First-principles data

| formula | space group | theory | result |
|---|---|---|---|
| Na4SiTe4 | P-43m | SCAN | mass density 3.83 g/cm^3 |
| Mg2CuSn | F-43m | r²SCAN+rVV10 | mass density 5.07 g/cm^3; formation energy with respect to competing phases 295 meV/atom; atomisation energy per atom 2.72 eV/atom; density of states at the Fermi level 0.39 per eV per atom |